Computed values

[collision-limit rate theory on r²SCAN-D4//ωB97X-D3(BJ)] In(CH3O)2Cl + CH3OH → In(CH3O)3 + HCl (gas-phase protonolysis) (remark: the same calculation in ωB97M-V missed its lab check on rates; no saddle was found, and the real rate may be far lower): log10 of an upper bound on the rate constant in cm³ molecule⁻¹ s⁻¹ (100 °C, high-pressure limit) = -23.4, log10 of an upper bound on the rate constant in cm³ molecule⁻¹ s⁻¹ (200 °C, high-pressure limit) = -20.7, log10 of an upper bound on the rate constant in cm³ molecule⁻¹ s⁻¹ (300 °C, high-pressure limit) = -18.9, log10 of an upper bound on the rate constant in cm³ molecule⁻¹ s⁻¹ (400 °C, high-pressure limit) = -17.7